Simulation summary

crystal, case, method, remark, result
hafnium-doped wurtzite Al0.75Sc0.25N (6.25% of the cation sites) with 2.08% compensating cation vacancies, "(0001) growth plane, -2% biaxial strain, one quasi-random Al32Sc12Hf3N48 simulation cell, free of domain walls", r²SCAN, not checked against measurements, C11 322 GPa; C12 167 GPa; C13 129 GPa; C33 248 GPa; C44 93 GPa
wurtzite-structure AlN with an overall cation-site La fraction of 16.7% and the dopants placed only in every other basal plane, "Al40La8N48 supercell, zero stress, monodomain", r2SCAN+rVV10, not checked against measurements, C11 281 GPa; C12 120 GPa; C13 100 GPa; C33 319 GPa; C44 63 GPa
w-Al0.75Sc0.25N:Ga with Ga at 8.33% of cation sites, "zero stress, single Al32Sc12Ga4N48 SQS, monodomain state", r²SCAN, not checked against measurements, C11 327 GPa; C12 145 GPa; C13 125 GPa; C33 257 GPa; C44 103 GPa
"polar orthorhombic HfO2 whose cation sites are 6.25% La and 6.25% Gd, with 3.12% of the O sites vacant to compensate", "zero external stress, one Hf28La2Gd2O62 SQS supercell, one domain, index 1 for the long axis and 3 for the polar axis, pointing along P relative to fluorite", LDA, not checked against measurements, C11 362 GPa; C22 392 GPa; C33 394 GPa; C23 147 GPa; C13 132 GPa; C12 158 GPa
"Ga and Gd co-doped wurtzite AlN (16.7% and 16.7% of cation sites, respectively)", "zero stress, single Al32Ga8Gd8N48 SQS, monodomain state", PBEsol, not checked against measurements, C11 284 GPa; C12 131 GPa; C13 111 GPa; C33 279 GPa; C44 80 GPa
wurtzite GaN with La on 41.7% of the cation sites, "stress-free, one quasi-random Ga28La20N48 cell, single domain", r2SCAN+rVV10, not checked against measurements, C11 131 GPa; C12 90 GPa; C13 92 GPa; C33 179 GPa; C44 27 GPa
polar Pca2₁ phase of Hf0.5Zr0.5O2 with 6.25 cat.% Sr and compensating vacancies on 3.12% of O sites, "zero external stress, one Hf15Zr15Sr2O62 SQS supercell, one domain, index 1 for the long axis and 3 for the polar axis, pointing along P relative to fluorite", LDA, not checked against measurements, C11 372 GPa; C22 353 GPa; C33 354 GPa; C23 121 GPa; C13 128 GPa; C12 154 GPa
"Mg and Si co-doped wurtzite Al0.75Sc0.25N (2.08% and 2.08% of cation sites, respectively)", "zero stress, single Al34Sc12SiMgN48 SQS, monodomain state", r²SCAN, not checked against measurements, C11 328 GPa; C12 143 GPa; C13 125 GPa; C33 254 GPa; C44 104 GPa
polar Pca2₁ phase of Hf0.5Zr0.5O2 with 6.25 cat.% Sc and compensating vacancies on 1.56% of O sites, "film orientation (111), biaxial strain -3%, alloy model: one Hf15Zr15Sc2O63 SQS, domain state: single, tensor axes: 1 = long axis, 3 = P direction from the fluorite reference", r²SCAN, not checked against measurements, C11 421 GPa; C22 415 GPa; C33 409 GPa; C23 145 GPa; C13 145 GPa; C12 185 GPa
polar orthorhombic (Pca21) HfO2 with Mg on 6.25% of the cation sites and compensating vacancies on 3.12% of the O sites, "(001) film at 0% biaxial strain, one quasi-random Hf30Mg2O62 cell, single domain, axis 1 the long one and 3 along the polarization as counted from fluorite", r2SCAN+rVV10, not checked against measurements, C11 372 GPa; C22 394 GPa; C33 405 GPa; C23 133 GPa; C13 113 GPa; C12 147 GPa
"Ca and Ge co-doped wurtzite AlN (4.17% and 4.17% of cation sites, respectively)", "zero stress, single Al44Ca2Ge2N48 SQS, monodomain state", PBEsol, not checked against measurements, C11 352 GPa; C12 132 GPa; C13 108 GPa; C33 331 GPa; C44 103 GPa
"Zn and Zr co-doped wurtzite GaN (16.7% and 16.7% of cation sites, respectively)", "(0001) growth plane, -2% biaxial strain, one quasi-random Ga32Zn8Zr8N48 simulation cell, free of domain walls", LDA, not checked against measurements, C11 311 GPa; C12 159 GPa; C13 129 GPa; C33 310 GPa; C44 66 GPa
"Mg and Ti co-doped wurtzite AlN (4.17% and 4.17% of cation sites, respectively)", "zero stress, single Al44Mg2Ti2N48 SQS, monodomain state", PBEsol, not checked against measurements, C11 359 GPa; C12 137 GPa; C13 111 GPa; C33 321 GPa; C44 106 GPa
polar Pca2₁ phase of ZrO2 with 12.5 cat.% Gd and compensating vacancies on 3.12% of O sites, "film orientation (111), biaxial strain +2%, alloy model: one Zr28Gd4O62 SQS, domain state: single, tensor axes: 1 = long axis, 3 = P direction from the fluorite reference", PBEsol, not checked against measurements; the polar phase is strongly distorted; a more distorted form of the stress-free polar phase is lower, C11 261 GPa; C22 326 GPa; C33 341 GPa; C23 112 GPa; C13 82 GPa; C12 98 GPa
"Mg and Zr co-doped wurtzite AlN (8.33% and 8.33% of cation sites, respectively)", "(0001) growth plane, +3% biaxial strain, one quasi-random Al40Mg4Zr4N48 simulation cell, free of domain walls", r2SCAN+rVV10, not checked against measurements, C11 311 GPa; C12 108 GPa; C13 114 GPa; C33 215 GPa; C44 122 GPa
"B4-type AlN with 25% of its cation sites occupied by La, columnar dopant ordering along the c axis", "Al36La12N48 supercell, zero stress, monodomain", r²SCAN, not checked against measurements, C11 246 GPa; C12 122 GPa; C13 79 GPa; C33 316 GPa; C44 73 GPa